Calculated properties

CH2F2 adsorbate on a hydroxylated TiO2(001) anatase surface with a terminal OH coverage of 4.7 per nm², 0.78 intact molecules per nm²
functional: HSE06-D3//r2SCAN+rVV10
remark: not checked against measurements; the real surface's reconstruction is left out
E_ads (negative for stable adsorption): -0.34 eV

the reaction SiBr3CH3* → SiBr2CH3* + Br* on Si-terminated TaSi2(10-12)
functional: rev-vdW-DF2
d(Si–Br) at the transition state for the bond being cleaved: 2.42 Å
transition-state imaginary-mode wavenumber with immobile slab atoms, sign dropped: 60 1/cm
q_Bader(ads) at the TS: -0.18 e
ZPE correction to the forward barrier: -0.03 eV

amorphous SiO2 surface bearing 4.1 OH groups per nm², reaction O-H* + MoCl5 → O-MoCl4* + HCl at a full inhibitor layer of tris(dimethylamino)(methyl)silane (bound by SiMe(NMe2)3 + H* → SiC5H15N2* + C2H7N; 1.4 per nm²), 1.45 nm² supercell, gas pressure 10 Pa
functional: transition-state theory on optB88-vdW//r2SCAN+rVV10
remark: not checked against measurements; from a constrained structure, not a true saddle; one patch of a glass that a learned potential made; the slab has a lower form; with estimated vibrations
log10 of the reaction probability per surface collision at 400 °C: -2.5

breakdown of CH3N(CH2)CHO already adsorbed on copper (111) into CH3NCHO* and CH2*
functional: harmonic transition-state theory on RPBE//rev-vdW-DF2
log10 of the forward rate constant in s⁻¹ at 200 °C: -0.9
log10 of the forward rate constant in s⁻¹ at 300 °C: 1.5
log10 of the forward rate constant in s⁻¹ at 400 °C: 3.3
lg(k_rev/s⁻¹) at 300 °C, site-normalised, unit coverages: 3.9

amorphous form of InGaZnO4, O atom (bonded to 3 Ga; 3.17 Å from the defect) at interstitial H (charge -1; as H on metal; nearest metals Zn at 1.7 Å, In at 1.9 Å, Zn at 2.7 Å, In at 2.9 Å and Ga at 3.3 Å)
functional: DFT-r2SCAN
remark: such values missed their lab check; a learned potential made the glass; usually not the lowest form at this charge; includes a lasting rearrangement of the glass
¹⁷O C_Q: 4.85 MHz
asymmetry parameter η of the electric field gradient tensor: 0.50

bond-breaking step NH3* → NH2* + H* on chlorine-precovered molybdenum (110), 8.9 Cl nm⁻², lateral cell area: 1.12 nm²
functional: harmonic transition-state theory on RPBE//rev-vdW-DF2
remark: the layer rearranges into a higher form than its reference, and a lower one may exist; the barrier may be too high, as the path starts above the reactants' lowest state
lg(k_rev/s⁻¹) at 300 °C, site-normalised, unit coverages: 3.0

reaction of H3O⁺(aq) with the GeTe model cluster GeH2(OH)-TeGeH3 that hydrolyzes the Ge–Te bond, adduct-free direct pathway, 1 M etchant, 3 added explicit waters
functional: LC-ωPBE-D3(BJ)/SMD//B3LYP-D4
remark: this method missed its lab check; probably too high, as the hydronium must stay beside the bond
ΔG‡ at 25 °C (maximum rise in G from the reactants or any prior minimum): 103.1 kJ/mol
log10 k (Eyring, per bond, k in s⁻¹, 25 °C, 1 M etchant): -5.3

an extra Cu atom in amorphous Sc2O3, charge +1, Fermi level at mid-gap, mean over cells' lowest sites
functional: DFT-r2SCAN
remark: not checked against measurements; a learned potential made the glass
E_sol (ref. bulk Cu): 0.87 eV
solution energy relative to an isolated Cu atom: -3.03 eV

C15 Al2Ca (Fd-3m)
functional: DFT-HSE06
remark: not checked against measurements
product of bulk resistivity and electron mean free path, ρ₀λ, for constant mean free path: 11.4 ×10⁻¹⁶ Ω m²

clean Au(111), ordered monolayer of the thiol C12H26S (R-SH → RS* + ½ H2, R = dodecyl), 3.92 molecules/nm², 2 per cell
functional: r2SCAN+rVV10 on rev-vdW-DF2 geometries
remark: not checked against measurements; without the herringbone reconstruction
substrate work function before coating: 5.30 eV

gas-phase reaction InMe3 → InMe2 + Me
functional: a collision-limit estimate on ωB97M-V//PBE0-D3(BJ)
remark: not checked against measurements
maximum possible log10 k∞ at 200 °C, k∞ in s⁻¹: -11.5
maximum possible log10 k∞ at 300 °C, k∞ in s⁻¹: -6.3
maximum possible log10 k∞ at 400 °C, k∞ in s⁻¹: -2.6

B-Nb2O5 (C2/c), In on Nb's site
functional: r2SCAN with HSE06 band edges + a polaron self-interaction correction
remark: a charge may not be stable; the host's gap is unsure; the carriers probably lie mostly on the host's atoms
transition level ε(-/2-) measured from the VBM: 1.11 eV
transition level ε(-/2-) measured down from the CBM: 2.95 eV

SnO2:Hf (P42/mnm, 2.08% of Sn sites, [Hf] = 5.7×10²⁰ cm⁻³), regularly spaced neutral dopants, constrained to the pristine r2SCAN cell, no SO coupling
functional: LAK on r2SCAN geometries
remark: not checked against measurements
calculated intrinsic band gap of the host material: 2.185 eV
calculated E_LUMO − E_HOMO of the doped cell over the sampled k-points: 2.259 eV

bare (10-10) surface of wurtzite ZnO, reaction Zn(acac)2* + 2 H* (on O) → Zn vacancy holding 2 H + Zn(acac)2(g) at a top Zn atom (originally bonded to 3 O), A = 1.34 nm² per surface cell
functional: r2SCAN+rVV10
remark: not checked against measurements; a state may be metastable; crowded by its periodic images
energy to desorb the etch product: 3.21 eV

polar orthorhombic (Pca21) HfO2 with In on 18.8% of the cation sites and compensating vacancies on 4.69% of the O sites, stress-free, one quasi-random Hf26In6O61 cell, single domain, axis 1 the long one and 3 along the polarization as counted from fluorite
functional: r2SCAN+rVV10
remark: not checked against measurements; functionals disagree widely
piezoelectric strain coefficient d33: 1.1 pm/V
effective piezoelectric coefficient d33,f of a clamped film along c: 0.85 pm/V

aqueous hydrolysis of the silicon model compound Si(SiH3)2F-SiH3 at the Si-Si bond, associative mechanism, in pure water, 3 extra water molecules treated explicitly
functional: LC-ωPBE-D3(BJ)/SMD//B3LYP-D4
remark: this method missed its lab check
ΔG‡ at 25 °C (maximum rise in G from the reactants or any prior minimum): 113.8 kJ/mol
per-bond log10 TST rate (rate in s⁻¹) in water alone at T = 25 °C: -7.1

gas-phase reaction e + TeO2Br → TeO2 + Br⁺ + 2e
functional: CCSD(T)//ωB97X-D3(BJ)
remark: not checked against measurements
minimum energy thermochemically required for the reaction at 0 K: 12.24 eV

(0001) surface of wurtzite CoO bearing 5.7 bridging OH groups per square nanometre, representing cobalt native oxide, reaction C6H6N* + H2O → aniline + OH* at a full inhibitor layer of aniline (bound by aniline + OH* → C6H6N* + H2O; 3.6 per nm²), 1.40 nm² supercell, gas pressure 10 Pa
functional: transition-state theory on optB88-vdW//r2SCAN+rVV10
remark: r2SCAN+rVV10 missed its lab check on layers' densities and losses; this method nearly closes the oxide's gap
Arrhenius-form activation energy for release of the gaseous product from the surface at 250 °C: 1.06 eV
common logarithm of k_des in s⁻¹ for the volatile product at 250 °C: 8.5
log10 of the reaction probability per surface collision at 250 °C: -3.2

gas-phase dissociative ionization e⁻ + SiMe3(CH2Ph) → SiMe3⁺ + CH2Ph + 2 e⁻
functional: B2GP-PLYP-D3(BJ)//ωB97X-D3(BJ)
remark: not checked against measurements; spin-contaminated
minimum energy thermochemically required for the reaction at 0 K: 9.72 eV

gaseous InH2Cl⁺, doublet, cation of: chlorodihydridoindium
functional: ωB97X-D3(BJ)
In partial atomic charge (Hirshfeld): 0.90 e
least positive hydrogen partial atomic charge (Hirshfeld): 0.01 e
highest Hirshfeld charge on any H atom: 0.15 e
Cl partial atomic charge (Hirshfeld): -0.06 e
spin population (Hirshfeld) of the indium atom: 0.15
lowest spin population on an individual hydrogen atom from Hirshfeld analysis: 0.03

a single Sn adatom on TiN(111), with a full layer of NH in the places of the next N, unreacted with the surface
functional: r2SCAN+rVV10
remark: this method missed its lab check; an idealized termination
E_b = E_slab + E_atom − E_slab+atom: 2.46 eV

Ir3Ta (Pm-3m), superlattice extrinsic stacking fault on (111), with a shift of 1/3[-1-12] on each of two neighbouring planes
functional: DFT-r2SCAN
remark: this method missed its lab check
planar fault energy: 71.3 mJ/m²

the reaction Al(CH3)2F* → Al(CH3)F* + CH3* on Al-terminated Al3Ta(110)
functional: harmonic transition-state theory on RPBE//rev-vdW-DF2
remark: the saddle has no imaginary mode on a rigid slab
log10 of the forward rate constant in s⁻¹ at 200 °C: 8.8
log10 of the forward rate constant in s⁻¹ at 300 °C: 9.6
log10 of the forward rate constant in s⁻¹ at 400 °C: 10.1
lg(k_rev/s⁻¹) at 300 °C, site-normalised, unit coverages: 8.9
log10 of the reactive sticking coefficient at 300 °C: -2.6

(2×1) phase of H-covered Si(001), band of the Si-H stretch of SiH2 bonded to two Si (the higher in wavenumber of 2 such; one mode per cell) at the reacting site before the step H* + H* → H2(g) (with both atoms from the first of two neighbouring top atoms that aren't dimerised (SiH-H and GeH-H); each site atom also has an outer H), A_cell = 2.4 nm²
functional: rev-vdW-DF2
remark: not checked against measurements
per-cell infrared absorption intensity for light polarized normal to the surface: 8.5 km/mol

O-deficient orthorhombic Pca2_1 Hf0.75Zr0.25O2 with uncompensated vacancies on 4.69% of the O sites, cell and ions relaxed to zero stress, single Hf24Zr8O61 SQS cell, single-domain state, 1 along the long axis, 3 along P measured from the fluorite phase
functional: r2SCAN+rVV10
remark: not checked against measurements
piezoelectric tensor component e33: -1.76 C/m2
piezoelectric tensor component e31: -1.32 C/m2
piezoelectric tensor component e32: -1.47 C/m2
piezoelectric tensor component e15: -0.18 C/m2
piezoelectric tensor component e24: 0.63 C/m2

SiI3N(C(CH3)(NCH3))(CH3) adsorbed on Ni-terminated δ-Ni2Si(100) (axes b < a < c)
functional: rev-vdW-DF2
remark: this method missed its lab check on binding energies; a lower, chelated state may have been missed; some starts fell apart, so it may be short-lived
Gibbs adsorption energy within the harmonic approximation at 200 °C and 10 Pa: -0.36 eV
Gibbs adsorption energy within the harmonic approximation at 300 °C and 10 Pa: -0.03 eV
Gibbs adsorption energy within the harmonic approximation at 400 °C and 10 Pa: 0.30 eV

AuAl2 intermetallic (Fm-3m), hydrogen interstitial defect (H_i), ground-state configuration, H adjacent to 1 Au and 2 Al, H2 gas as the H reservoir
functional: DFT-r2SCAN
remark: not checked against measurements
solution energy E_sol excluding zero-point energy: 1.03 eV
ZPE-corrected solution energy: 1.07 eV

Al (Fm-3m), free-standing 1.98 nm diameter [110] nanowire, 55 atoms per repeat
functional: RPBE on rescaled r2SCAN geometries
remark: not checked against measurements
excess energy with respect to bulk at 0 K: 0.178 eV per atom
excess energy per unit nominal surface area at 0 K: 0.86 J/m²

gas-phase dissociative attachment (e + FeCl2(CO)3 → CO + FeCl2(CO)2⁻)
functional: ωB97M-V//ωB97X-D3(BJ)
remark: not checked against measurements; a ground state's spin is unsure
minimum energy thermochemically required for the reaction at 0 K: -2.19 eV

monoclinic ZrO2 (P21/c), Cd on Zr's site, charge -2
functional: DFT-r2SCAN
average net Bader charge of 4 zirconium atoms at a distance of 3.5 Å from the defect centre: 2.65 e
Bader charge on a single O atom at 3.6 Å from the defect centre: -1.30 e
Bader charge on a single Zr atom at 3.9 Å from the defect centre: 2.63 e

amorphous ternary oxide containing indium and gallium in a mole ratio of 1 to 1, In atom (bonded to 4 O; to 5 O without the defect; 2.72 Å from the defect) at an O vacancy (charge +2; the missing O was bonded to 2 In and 1 Ga; nearest metals In at 2.1 Å, In at 2.7 Å, Ga at 3.0 Å, Ga at 3.1 Å and Ga at 3.2 Å)
functional: DFT-r2SCAN
remark: not checked against measurements; a learned potential made the glass; includes a lasting rearrangement of the glass; without the cell's charged background, about 0.2 eV higher per unit of positive charge; with the core hole its sign may differ
initial-state ΔBE(In 1s) vs. the In mean in the defect-free film: 0.29 eV
defect-induced initial-state shift in the In 1s binding energy of the same atom: -0.07 eV

single gas-phase pair of neutral F and Na atoms, lowest-energy state found, classical scattering from the repulsive branch, as a function of c.m. collision energy
functional: scalar-relativistic Hartree-Fock
remark: not checked against measurements
σ_MT(E = 100 eV): 1.92 Å²
σ_MT(E = 300 eV): 0.935 Å²
σ_MT(E = 1000 eV): 0.408 Å²
σ_MT(E = 3000 eV): 0.157 Å²